Calculated properties

[r2SCAN+D3(BJ)] InGaAs2 [Pmc21], neutral arsenic vacancy (site 2 of 2), pure-element reservoirs, 32-atom supercell: formation energy = 2.93 eV
[r2SCAN+D3(BJ)] ScBiSb2Te6 [Cm], neutral Sb vacancy (site 2 of 2), 30-atom cell, from the pure elements: formation energy = 1.74 eV
[r²SCAN] hafnium zirconate [I41/a], neutral zirconium vacancy, pure-element reservoirs, 24-atom supercell: formation energy = 16.91 eV
[PET-OMat-S (machine-learned potential)] SrAsH [P21/m], neutral strontium vacancy, pure-element reservoirs, 48-atom supercell: formation energy = 4.17 eV
[HSE06] Ta3InB2 [P63/mmc], neutral tantalum vacancy (6-fold site), pure-element reservoirs, 36-atom supercell (remark: doubtful: it includes the strain energy of another functional's geometry): formation energy = 8.47 eV
[PBEsol] PuAl2 [Fd-3m], neutral antisite aluminum on the plutonium sublattice, Pu-rich environment, 24 atoms per supercell: formation energy = 2.33 eV
[SevenNet-0+D3(BJ) (machine-learned potential)] SrHfP2O8 [C2/m], neutral oxygen vacancy (site 1 of 3), pure-element reservoirs, 36-atom supercell: formation energy = 5.22 eV
[HSE06] Sc5PtPd2 [Fmmm], neutral Pd-on-Pt antisite, 32-atom cell, from the pure elements (remark: doubtful: it includes the strain energy of another functional's geometry): formation energy = 1.03 eV